{"compound": "Al/Co-terminated CoAl(110) with adsorbed CoI", "method": "rev-vdW-DF2", "remark": "this method missed its lab check; the program warned about an electronic state", "E_form (ref. Co(s), HI(g), H2(g)) [eV]": -0.95}
{"compound": "face-centered cubic rhodium", "system": "O diffusing interstitially, path: the lowest for long-range travel", "method": "PBEsol", "remark": "this method missed its lab check", "migration barrier at a hydrostatic volumetric strain of -1.5% [eV]": 1.508, "migration barrier at a hydrostatic volumetric strain of +1.5% [eV]": 1.473, "lowest migration barrier over all orientations under -2% biaxial strain in the (111) plane [eV]": 1.379, "lowest migration barrier over all orientations under +2% biaxial strain in the (111) plane [eV]": 1.261, "migration energy at -1% strain under uniaxial stress along [100], most favorable orientation [eV]": 1.480, "migration energy at +1% strain under uniaxial stress along [100], most favorable orientation [eV]": 1.474}
{"compound": "monoclinic hafnium oxide", "space_group": "P21/c", "system": "Si_{Hf}, total magnetic moment 0 μB for q = 0 and 1 μB for q = -1, metastable configuration at q = 0", "method": "HISS + one-dimensional multiphonon theory with HSE06 coupling", "remark": "one vibration describes it poorly; from an extrapolated curve; such values missed their lab check badly, and real capture can be far faster", "electron capture cross section by direct multiphonon emission at 300 K for the defect in charge state 0 [cm²]": 1.9e-21}
{"compound": "interstitial H in amorphous Ga-Zn oxide (Ga:Zn = 1:2)", "system": "mean over sites", "method": "HISS", "remark": "a learned potential made the glass; leaves out levels buried in the valence band, so may be too shallow", "Kohn-Sham eigenvalue of the occupied H state minus E_CBM (q = -1) [eV]": -3.14}
{"compound": "amorphous In-Ga-Zn-O (In:Ga:Zn = 1:3:2)", "system": "O atom (bonded to 2 In, 1 Ga and 1 Zn at 1.86 to 2.39 Å), quenched structure 2, no defects", "method": "LAK on r²SCAN geometries", "remark": "such values missed their lab check; a learned potential made the glass", "oxygen-17 quadrupolar coupling C_Q [MHz]": -2.28}
{"compound": "hydrogen interstitial defect in a-In-Ga-O, In/Ga = 1/2", "system": "mean across sites", "method": "HSE06 (relaxed in HSE06)", "remark": "a learned potential made the glass; not checked against measurements; in r2SCAN it would probably ionise first at some sites; a larger cell would probably lower r2SCAN's barrier at most sites", "easiest single-hop barrier for conversion of metal-bound hydrogen to hydroxyl, charge state -1 [eV]": 1.29}
{"compound": "low-density a-InGaZnO4 model with ρ = 5.53 g·cm⁻³", "system": "Ga atom (bonded to 4 O; 3.96 Å from the defect) at an O vacancy holding two H (charge 0; as two H on metals; the missing O was bonded to 3 In and 1 Ga; nearest metals Ga at 1.9 Å, In at 2.3 Å, In at 2.4 Å, In at 2.8 Å and In at 3.6 Å)", "method": "r2SCAN", "remark": "such values missed their lab check; a learned potential made the glass; includes a lasting rearrangement of the glass", "⁷¹Ga quadrupolar coupling constant C_Q [MHz]": 10.9, "quadrupolar asymmetry parameter ηQ": 0.78}
{"compound": "atomic Zn on Cu(111)", "method": "detailed balance with unit sticking on rev-vdW-DF2", "remark": "this method missed its lab check on binding energies", "log10 of the desorption rate constant in s⁻¹ at 200 °C": 2.4, "log10 of the desorption rate constant in s⁻¹ at 300 °C": 4.3, "log10 of the desorption rate constant in s⁻¹ at 400 °C": 5.7}
{"compound": "m-ZrO2(-111) hydroxylated with 4.5 bridging OH nm⁻²", "system": "reaction O-[C5H13O2Si]* + MoO2Cl2 → O-MoOCl2(O[C5H13O2Si])* at a full inhibitor layer of trimethoxy(propyl)silane (bound by Si(nPr)(OMe)3 + H* → SiC5H13O2* + CH4O; 2.3 per nm²), supercell area 1.33 nm², p_gas = 10 Pa", "method": "transition-state theory on ωB97M-V//r²SCAN+rVV10", "remark": "not checked against measurements; from a constrained structure, not a true saddle; other bonds change too; the product can fall back, so it assumes a further step that takes 1 s; the true top may be higher; with estimated vibrations", "log10 of the site-normalized net reaction rate in s⁻¹ at 250 °C, with competing channels neglected": -10.4, "log10 of the site-normalized net reaction rate in s⁻¹ at 400 °C, with competing channels neglected": -11.4, "log10 of the site-normalized net reaction rate in s⁻¹ at 550 °C, with competing channels neglected": -12.0}
{"compound": "amorphous Ga-Zn-O with Ga:Zn = 2:1", "system": "Ga atom (bonded to 4 O; 3.57 Å from the defect) at an O vacancy (charge 0; the missing O was bonded to 3 Ga; nearest metals Ga at 1.4 Å, Ga at 1.6 Å, Ga at 2.3 Å, Ga at 3.4 Å and Zn at 3.4 Å)", "method": "LAK on r²SCAN geometries", "remark": "such values missed their lab check; a learned potential made the glass", "⁷¹Ga quadrupolar coupling constant C_Q [MHz]": -10.4}
{"compound": "a parallel bilayer of PtSe2 on SnS2 midway between AbC AbC and AbC BcA stacking", "system": "sites lettered from the bottom, anions in capitals, strained to a common lattice", "method": "LDA", "remark": "not checked against measurements", "relative stacking energy (AbC AbC taken as zero) [meV per unit cell]": 32.71, "interlayer distance between facing atomic planes [angstrom]": 2.866, "potential step (top vacuum minus bottom vacuum) [mV]": 17.5}
{"compound": "β-silicon nitride", "system": "C_{Si}, charge state -2, off-center C, free-carrier scattering neglected, defect concentration 1×10²⁰ cm⁻³", "method": "HSE06 (partly with r²SCAN force constants) + T-matrix and Boltzmann transport", "remark": "the same calculation in r2SCAN missed its lab check on dopants that give free carriers; the defect's scattering is probably a little low; this method makes the pure crystal's conductivity far too high", "κL (⊥ c, 300 K) [W m-1 K-1]": 89.6, "c-axis lattice thermal conductivity κL at 300 K [W m-1 K-1]": 159}
{"compound": "bare NiAl(110)", "system": "C atom (in C4F4; bonded to F and C, and to Ni and Al of the surface) of reacted hexafluorobutadiene (split into 2 × F (on Al) and C4F4 (on Al and Ni)), coverage 1.08 per nm²", "method": "PBEsol ΔSCF on r²SCAN+rVV10 geometries", "remark": "its lab check passed, but had no case like this; other products may be lower", "C 1s core-electron binding energy (CEBE) from EF on a scale anchored to one measured line [eV]": 285.66}
{"compound": "4H-silicon carbide", "system": "C_{Si}-C_{i}, 4H polytype, charge -1, Cs symmetry, local vibrational mode: the 2nd highest of 2", "method": "RPBE at r²SCAN's lattice", "harmonic vibrational wavenumber [1/cm]": 1090}
{"compound": "zinc blende boron phosphide", "system": "H_{i}, q = -1, without phonon-carrier scattering", "method": "r²SCAN + T-matrix and Boltzmann transport", "remark": "this method missed its lab check on dopants that give free carriers", "lattice heat conductivity for 1 × 10¹⁷ defects per cubic centimetre at 300 K [W m-1 K-1]": 472, "κ_lat(300 K) at a defect concentration of 1×10¹⁸ cm⁻³ [W m-1 K-1]": 464, "lattice heat conductivity for 1 × 10¹⁹ defects per cubic centimeter at 300 K [W m-1 K-1]": 416, "κL at 300 K with 1 × 10²⁰ defects/cm³ [W m-1 K-1]": 291, "phonon thermal conductivity at 300 K and a defect density of 1 × 10²¹ cm⁻³ [W m-1 K-1]": 158}
{"compound": "clean AlN(10-10) slab", "system": "surface Al atom (bonded to 4 N, and to Al of the adsorbate; 1.1 Å below the adsorbate-free surface's top heavy atom) beside reacted AlCl3 (split into AlCl2 (on Al and N) and Cl (on Al)), adsorbate coverage of 1.08 per nm²", "method": "HSE06 ΔSCF on r²SCAN+rVV10 geometries", "remark": "its lab check passed, but had no case like this; other products may be lower", "Al 2p3/2 core-level shift with respect to the substrate line [eV]": 0.30}
{"compound": "ordinary Si–O bond in the vicinity of the interface of amorphous SiO2 on amorphous InGaZnO4", "system": "0.4 Å into the amorphous InGaZnO4 from interface 1, total charge 0, reaction: among the atoms of Si-O + a free H atom, a step that breaks In-O, In-O and Zn-O and forms In-O, Zn-O, Zn-O and O-H", "method": "r²SCAN+rVV10", "remark": "one path at one site in one model; not checked against measurements", "energy of the initial state relative to the neutral site alone and a free H atom [eV]": 0.23}
{"compound": "amorphous In-Ga-Zn-O (In:Ga:Zn = 10:1:1)", "system": "O atom (bonded to 3 In and 1 Zn; 3.54 Å from the defect) at interstitial H (charge +1; as a hydroxyl; nearest metals In at 2.5 Å, In at 2.7 Å, Ga at 2.7 Å, In at 2.8 Å and In at 2.9 Å)", "method": "HSE06 on r²SCAN geometries", "remark": "such values missed their lab check; a learned potential made the glass; includes a lasting rearrangement of the glass", "oxygen-17 quadrupolar coupling C_Q [MHz]": -2.28}
{"compound": "polar Pca2₁ phase of HfO2 with 18.8 cat.% Al and compensating vacancies on 4.69% of O sites", "system": "zero pressure, single Hf26Al6O61 SQS realization, uniform (no nucleation or domain walls) switching via Pbcm with through-plane O displacement past the cations", "method": "HSE06 on r²SCAN+rVV10 geometries", "remark": "the polar phase is strongly distorted", "theoretical band gap (at the transition state) [eV]": 4.72}
{"compound": "RuO(EtCp) adsorbed on Ru(10-15)", "method": "rev-vdW-DF2", "d_min(Ru_ads-Ru_surf) [angstrom]": 2.50, "d_min(H–Ru), adsorbate H to surface Ru [angstrom]": 1.90, "d_min(C–Ru), adsorbate C to surface Ru [angstrom]": 2.16, "d_min(O–Ru), adsorbate O to surface Ru [angstrom]": 2.05, "longest C-C bond length in the adsorbate [angstrom]": 1.52, "max. C-H bond length (adsorbate) [angstrom]": 1.17}
{"compound": "OH-terminated amorphous Ta2O5 (4.7 OH nm⁻²)", "system": "reaction C5H13O2Si* + H2O → C5H14O3Si + H* at a full inhibitor layer of trimethoxy(propyl)silane (bound by Si(nPr)(OMe)3 + H* → SiC5H13O2* + CH4O; 1.6 per nm²), slab cell with a surface area of 1.27 nm²", "method": "ωB97M-V//r²SCAN+rVV10", "remark": "r2SCAN+rVV10 missed its lab check on layers' densities and losses; one patch of a glass that a learned potential made; other bonds change too; the slab has a lower form", "activation energy from the adsorbed state [eV]": 2.54, "transition-state energy relative to the separated reactants [eV]": 2.04, "reaction energy before product desorption, relative to the separated reactants [eV]": -0.27, "ΔE, separated reactants → separated products [eV]": 1.57, "energy cost of desorbing the volatile by-product [eV]": 1.84}
{"compound": "gallium arsenide", "space_group": "F-43m", "system": "periodically ordered alloy containing 1 S_As per 8 As lattice sites, charge-neutral Ga8As7S cell with F-43m symmetry, under [111] uniaxial tensile stress, remaining stresses zero", "method": "r2SCAN", "true tensile stress at 11.9% strain [GPa]": 9.44, "true tensile stress at 12.5% strain [GPa]": 9.28, "true tensile stress at 15% strain [GPa]": 8.97}
{"compound": "wurtzite GaN", "space_group": "P63mc", "system": "vacancy of Ga next to interstitial H, charge -1, spin 1/2, about C1 symmetry", "method": "PBEsol on HSE06 geometries", "total gallium spin population [electrons]": 0.01, "total hydrogen spin population [electrons]": 0.00, "total nitrogen spin population [electrons]": 0.99}
{"compound": "molybdenum", "space_group": "Im-3m", "system": "freestanding 2.9 nm (110) film, 13 monolayers, 300 K, transport along [001]", "method": "r2SCAN", "remark": "not checked against measurements", "G_ball/W (ΔEF = -0.2 eV) [G₀/nm]": 44.9, "G_ball/W (ΔEF = -0.1 eV) [G₀/nm]": 47.4, "G_ball/W (ΔEF = +0.1 eV) [G₀/nm]": 48.9, "G_ball/W (ΔEF = +0.2 eV) [G₀/nm]": 51.3}